Compound & Symmetry & System & lab value & Functional & Result \\
\hline
rhombohedral CdInAlO4 & R3m, no. 160 & Sn dopant on an In site, at a (0001) biaxial strain of +1.5% (ordered structure's axes), site fraction 1/4 & - & DFT (PBEsol) & lattice parameter a 3.370 Å; unit cell dimension c 26.80 Å; average of the 6 shortest interatomic distances from the doping site 2.128 Å; volumetric strain based on volume per atom 0.585 % \\
orthorhombic TiCoNi2Al2 & Amm2, no. 38 & - & - & DFT (r2SCAN) & lattice parameter a 4.058 Å; lattice parameter b 4.049 Å; unit cell dimension c 9.007 Å; crystallographic density Dx 6.242 g/cm^3; average nearest-neighbour interatomic distance 2.419 Å; shortest interatomic distance 2.393 Å \\
monoclinic Si13C3 & Pm, no. 6 & Sb dopant on a Si site (site 11 of 13), 7.69% Sb substitution & - & DFT (PBE) & lattice parameter a 6.702 Å; lattice parameter b 3.515 Å; unit cell dimension c 11.85 Å; average of the 4 shortest interatomic distances from the doping site 2.546 Å; volumetric strain based on volume per atom 6.788 % \\
rhombohedral TaTe2 & R-3m, no. 166 & - & density = 9.4 g/cm³ (rhombohedral) & PBE+D3(BJ) & lattice parameter a 3.615 Å; unit cell dimension c 20.56 Å; crystallographic density Dx 9.336 g/cm^3; average nearest-neighbour interatomic distance 2.789 Å; mean interlayer distance 6.853 Å \\
monoclinic Ge2Si7C3 & Cm, no. 8 & - & - & DFT (r2SCAN) & lattice parameter a 12.98 Å; lattice parameter b 3.465 Å; unit cell dimension c 8.562 Å \\
C11b Hf2Cu & - & Ti dopant on a Hf site, 1 out of 18 & - & DFT (PBE) & lattice parameter a 3.174 Å; unit cell dimension c 11.17 Å; average of the 12 shortest interatomic distances from the doping site 2.992 Å; volumetric strain based on volume per atom -0.955 % \\
orthorhombic AgInCuSn & Pmn21, no. 31 & - & - & DFT (PBEsol) & lattice parameter a 4.105 Å; lattice parameter b 5.341 Å; unit cell dimension c 7.225 Å; crystallographic density Dx 8.490 g/cm^3; average nearest-neighbour interatomic distance 2.694 Å; shortest interatomic distance 2.671 Å \\
monoclinic GeSiN2O & Cc, no. 9 & - & - & DFT (PBEsol) & lattice parameter a 9.148 Å; lattice parameter b 5.646 Å; unit cell dimension c 4.991 Å; crystallographic density Dx 3.729 g/cm^3; average nearest-neighbour interatomic distance 1.699 Å; conventional unit-cell parameter β 90.69 degrees \\
rock-salt HfC & - & N dopant on a C site, 1 out of 16 & - & DFT-LDA & lattice parameter a 4.571 Å; average of the 6 shortest interatomic distances from the doping site 2.288 Å; volumetric strain based on volume per atom -0.386 % \\
B20 CoSi & P213, no. 198 & Sn dopant on a Si site, 1 out of 16 & - & DFT (PBE) & lattice parameter a 4.472 Å; average of the 13 shortest interatomic distances from the doping site 2.649 Å; volumetric strain based on volume per atom 2.956 % \\
Ge-III & - & substitutional In atom (site 1 of 2), 1 out of 24 & - & DFT (PBE) & lattice parameter a 6.114 Å; unit cell dimension c 6.956 Å; average of the 4 shortest interatomic distances from the doping site 2.694 Å; volumetric strain based on volume per atom 1.006 % \\
tetragonal Mg2CdZnO4 & P4/mmm, no. 123 & Cu dopant on a Mg site, 1 out of 8 & - & DFT (PBE) & lattice parameter a 4.448 Å; unit cell dimension c 4.474 Å; average of the 6 shortest interatomic distances from the doping site 2.296 Å; volumetric strain based on volume per atom 0.089 % \\
trigonal MoVS4 & P-3m1, no. 164 & - & - & PBE+D3(BJ) & lattice parameter a 3.146 Å; unit cell dimension c 23.63 Å \\
monoclinic CuP2 & P21/c, no. 14 & Ag dopant on a Cu site, 1 out of 8 & - & DFT (PBEsol) & lattice parameter a 5.796 Å; lattice parameter b 4.799 Å; unit cell dimension c 7.481 Å; average of the 5 shortest interatomic distances from the doping site 2.493 Å; volumetric strain based on volume per atom 2.121 % \\
Ga2Al2N3P & P3m1 & - & - & DFT (PBEsol) & lattice parameter a 3.289 Å; unit cell dimension c 10.96 Å \\
tetragonal RuFe2Ni & P4/mmm, no. 123 & - & - & DFT (PBE) & lattice parameter a 2.977 Å; unit cell dimension c 5.564 Å; crystallographic density Dx 9.141 g/cm^3; average nearest-neighbour interatomic distance 2.506 Å; shortest interatomic distance 2.488 Å \\
NiAg2Cu2Al5 & Cm & - & - & DFT (PBEsol) & lattice parameter a 12.13 Å; lattice parameter b 4.089 Å; unit cell dimension c 7.168 Å; crystallographic density Dx 6.057 g/cm^3; average nearest-neighbour interatomic distance 2.461 Å; conventional unit-cell parameter β 124.1 degrees \\
orthorhombic GaB2As3 & Imm2, no. 44 & - & - & DFT (r2SCAN) & lattice parameter a 3.563 Å; lattice parameter b 10.75 Å; unit cell dimension c 5.129 Å; crystallographic density Dx 5.346 g/cm^3; average nearest-neighbour interatomic distance 2.137 Å; shortest interatomic distance 2.090 Å \\
tetragonal CdZnSe2 & P-4m2, no. 115 & - & - & DFT (PBEsol) & lattice parameter a 4.119 Å; unit cell dimension c 5.905 Å \\
orthorhombic Cu2CdSnTe2S2 & Fmm2, no. 42 & - & - & DFT (PBEsol) & lattice parameter a 8.283 Å; lattice parameter b 8.292 Å; unit cell dimension c 11.59 Å; crystallographic density Dx 5.654 g/cm^3; average nearest-neighbour interatomic distance 2.426 Å; average distance from Te to its 4 nearest neighbors 2.661 Å \\
hexagonal KNbSe2 & P63/mmc, no. 194 & As dopant on a Se site, -2% biaxial strain in the (0001) plane, 1/16 doping & - & DFT (PBE) & lattice parameter a 3.553 Å; unit cell dimension c 16.54 Å; average of the 3 shortest interatomic distances from the doping site 2.622 Å; volumetric strain based on volume per atom 0.209 % \\
cubic BaSrTi2O6 & Fm-3m, no. 225 & - & - & DFT (PBE) & lattice parameter a 7.976 Å; crystallographic density Dx 5.455 g/cm^3; average nearest-neighbour interatomic distance 2.159 Å; average distance from Ti to its 6 nearest neighbors 1.994 Å \\
wurtzite AlP & P63mc, no. 186 & - & - & DFT (PBEsol) & lattice parameter a 3.859 Å; unit cell dimension c 6.336 Å \\
orthorhombic SnSiO4 & Cmmm, no. 65 & - & - & DFT (r2SCAN) & lattice parameter a 6.254 Å; lattice parameter b 6.426 Å; unit cell dimension c 2.950 Å; crystallographic density Dx 5.903 g/cm^3; average nearest-neighbour interatomic distance 1.834 Å; shortest interatomic distance 1.753 Å \\